Calculated properties

crystal, space group, theory, bulk modulus K [GPa]
CuBe3, P63/mmc, r2SCAN, 141